Compound & Space group & Case & Method & Remark & Result \\
\hline
orthorhombic Cu3Sn & Pmmn & - & DFT-LDA & - & near-Fermi-level density of states (DOS, window half-width ≈ 0.2 eV) 0.279 states/eV per atom \\
(010) orthorhombic AgInBi surface & Imm2 & 6.3 Å film & r²SCAN & - & near-Fermi-level density of states (DOS, window half-width ≈ 0.2 eV) 0.497 states/eV per atom \\
(110) tetragonal MoGeSi surface & I4mm & 9.2 Å film & GGA-PBEsol & - & near-Fermi-level density of states (DOS, window half-width ≈ 0.2 eV) 0.548 states/eV per atom \\
monoclinic Ni3Ga4 & C2/m & - & WC & - & near-Fermi-level density of states (DOS, window half-width ≈ 0.2 eV) 0.473 states/eV per atom \\
monoclinic HfSnSe4 & P2/m & freestanding sheet, 3 layers & revPBE & - & near-Fermi-level density of states (DOS, window half-width ≈ 0.2 eV) 0.219 states/eV per atom \\
cubic CoCu3 & Fm-3m & - & r²SCAN & - & near-Fermi-level density of states (DOS, window half-width ≈ 0.2 eV) 0.440 states/eV per atom; Fermi-surface average of vF 7.560 10⁵ m/s; spin polarization near EF -33.00 %; maximum atom-resolved spin moment 1.917 Bohr magnetons \\
TiIrSi2 & - & film, in (010) orientation,, about 9 Å thick (on the ordered crystal's own axes), with Al for the outermost Si & GGA-PBEsol & - & near-Fermi-level density of states (DOS, window half-width ≈ 0.2 eV) 0.823 states/eV per atom \\
VMoPt4 & C2/m & - & GGA-PBE & - & near-Fermi-level density of states (DOS, window half-width ≈ 0.2 eV) 0.648 states/eV per atom \\
(010) orthorhombic Zr4CN surface & Cmmm & 7.7 Å film & GGA-PBEsol & - & near-Fermi-level density of states (DOS, window half-width ≈ 0.2 eV) 0.845 states/eV per atom \\
Al & - & (001) film, about 10 Å thick, with Ni for the outermost Al & PBEsol+SOC & doubtful & near-Fermi-level density of states (DOS, window half-width ≈ 0.2 eV) 0.496 states/eV per atom \\
orthorhombic HfZrTiN3 & Imm2 & - & r²SCAN & - & near-Fermi-level density of states (DOS, window half-width ≈ 0.2 eV) 0.386 states/eV per atom \\
Ti2GeSi3 & C2221 & (110) surface, 17.9 Å film & GGA-PBEsol & - & near-Fermi-level density of states (DOS, window half-width ≈ 0.2 eV) 0.491 states/eV per atom \\